## AlN, neutral aluminum monovacancy, 36-atom cell, Al-rich growth conditions
optB88-vdW results
remark: doubtful: it includes the strain energy of another functional's geometry
ΔE_f: 9.5 eV

## Fe6Mn(100) in C2/m, monoclinic, film 4.4 angstroms in thickness
r²SCAN results
density of states within about 0.2 eV of the Fermi energy: 0.970 states/eV per atom
spin polarisation near the Fermi level: -34.20 %
maximum local spin moment: 2.948 μ_B

## YTeCl in P63mc, (11-20) surface, 6.4 Å film
r²SCAN results
calculated E_g (direct): 1.878 eV

## ferroelectric orthorhombic O2Zr
HSE06@PBE results
calculated energy gap: 5.9 eV
expt.: O2Zr (phase not stated): band gap 5.8 eV (gate oxide)

## AgCu3O2 in R-3m, rhombohedral
MACE-MPA-0 (machine-learned potential) results
lowest optical phonon frequency at Γ (imaginary shown as negative): 57.33 cm^-1

## N8SiTi5 in I-4, tetragonal
GGA-PBEsol results
calculated largest spacing between adjacent energy levels near the Fermi level: 1.053 eV
calculated highest occupied to lowest unoccupied eigenvalue gap: 1.053 eV

## MnFe in P4/mmm, (101) surface, 11.9 Å film
WC results
remark: doubtful
density of states within about 0.2 eV of the Fermi energy: 1.323 states/eV per atom

## MoPdSe6Ti in Cm, monoclinic, 2D form, 1 ML
DFT-LDA results
remark: doubtful
electron work function: 5.5 eV

## AlB3N4 in Pm, monoclinic, mercury-for-aluminum substitution, on 1 of 4 sublattice sites
DFT-LDA results
M_tot per cell: 1 μ_B
maximum local spin moment: 0.149 μ_B

## GePt4Si3Ti4 in P-43m, cubic
MACE-MPA-0 (machine-learned potential) results
E_form: -0.9 eV atom⁻¹

## PtPdGe2 in P21
GGA-PBEsol results
a: 5.054 angstrom
unit cell dimension b: 4.879 angstrom
unit-cell edge length c: 5.143 angstrom

## CoHfNiSi2 in C2/m, monoclinic
MACE-MPA-0 (machine-learned potential) results
average volume per atom: 14 A^3/atom

## SnCuO2 in P4mm, Li substituting for Cu, 1 in 8
r²SCAN results
remark: doubtful: it includes the strain energy of another functional's geometry
substitutional energy: -2.0 eV

## double perovskite Ba2MoO6Zn
r²SCAN results
remark: doubtful: it includes the strain energy of another functional's geometry
E_form: -2.6 eV atom⁻¹

## CdHgMgO3 in Cm, monoclinic
SevenNet-0+D3(BJ) (machine-learned potential) results
bulk modulus B: 98 GPa

## Ga2Pt in I4/mmm, tetragonal, zinc-for-gallium substitution, biaxial ε_∥ = -0.8% on (001), 25% Zn
AM05 results
density of states within about 0.4 eV of the Fermi energy: 0.356 states/eV per atom

## Mo3ReS8 in Pmm2, orthorhombic, neutral sulfur monovacancy (site 2 of 4), supercell of 24 atoms
PBE+D3(BJ) results
density of states within about 0.4 eV of the Fermi energy: 0.193 states/eV per atom

## Al2AsP in P-4m2, tetragonal
GGA-PBEsol results
a: 3.942 angstrom
unit-cell edge length c: 5.572 angstrom

## In5Al2P7 in R3m, neutral Cu interstitial, 42-atom cell
GGA-PBEsol results
max. displacement of host atoms: 0.109 angstrom

## Al2GaP3(100) in Imm2, orthorhombic, film 7.7 angstroms in thickness
HSE06@PBE results
CBM depth below vacuum: 4.0 eV

## CuIrMo6 in P4/mmm, tetragonal, tungsten-for-molybdenum substitution (next to 4 Ir and 8 Mo), W doping level: 16.7%
GGA-PBEsol results
density of states within about 0.4 eV of the Fermi energy: 0.833 states/eV per atom

## Ga2NAs in R3m, (11-20) surface, 7.3 Å film
DFT-LDA results
remark: doubtful: it includes the strain energy of another functional's geometry
surface energy σ: 0.4 J m⁻²

## AlGa2P3 in I-4m2, tetragonal, neutral aluminum monovacancy, supercell of 30 atoms
GGA-PBEsol results
avg. 1NN radial relaxation around the defect (+ outward, − inward): -0.204 angstrom
max. displacement of host atoms: 0.208 angstrom

## Ge3PbSi2(010) in Imm2, orthorhombic, film 6.1 angstroms in thickness
AM05 results
density of states within about 0.2 eV of the Fermi energy: 0.666 states/eV per atom